formula	case	theory	mean bond length from Au to the ligand's carboxyl O [Å]	mean bond length from Au to the ligand's amine N [Å]	number of hydrogen bonds donated to the outer waters	number of hydrogen bonds accepted from the outer waters
[Au(C2H4NO2)2]⁺ in aqueous solution	square planar, singlet, ligand bound by 2 amine N and 2 carboxyl O; ligand, in any protonation state: glycinate	B3LYP-D4/C-PCM with 12 explicit outer waters	1.996	2.050	4	3